Simulation summary

Be impurity in zirconium nitride (ZrN) (Fm-3m, cubic) (element-rich limits at μ_i = μ_i(pure element) or where a vacancy formation energy reaches zero, other compounds neglected) was studied in optB86b-vdW on r2SCAN geometries (remark: the same calculation in r2SCAN missed its lab check), where its equilibrium E_a for Zr-vacancy-assisted diffusion from the ground-state site, Zr-rich equals 7.03 eV, its equilibrium activation energy for diffusion by the N vacancy mechanism, relative to its most stable site (Zr-rich limit) equals 3.05 eV, its equilibrium activation energy for diffusion by the Zr vacancy mechanism, relative to its most stable site (N-rich limit) equals 2.96 eV and its equilibrium E_a for N-vacancy-assisted diffusion from the ground-state site, N-rich equals 10.25 eV. Within PBEsol on r2SCAN geometries, Rh impurity in zirconium carbide (ZrC) (Fm-3m, cubic) (element-rich limits at μ_i = μ_i(pure element) or where a vacancy formation energy reaches zero, other compounds neglected) (remark: the same calculation in r2SCAN missed its lab check; this route is in doubt) is found to have an equilibrium E_a for Zr-vacancy-assisted diffusion from the ground-state site, Zr-rich of 10.85 eV and an equilibrium activation energy for diffusion by the Zr vacancy mechanism, relative to its most stable site (C-rich limit) of 9.74 eV. Within PBEsol on r2SCAN geometries, dissolved Pd in ZrB2 (P6/mmm) (rich limits set by the pure elements or spontaneous vacancies, ignoring other compounds) (remark: the same calculation in r2SCAN missed its lab check; may not be converged with the cell's size; this route is in doubt) is found to have an equilibrium E_a for Zr-vacancy-assisted diffusion from the ground-state site, Zr-rich of 12.81 eV and an equilibrium activation energy for diffusion by the Zr vacancy mechanism, relative to its most stable site (B-rich limit) of 6.84 eV.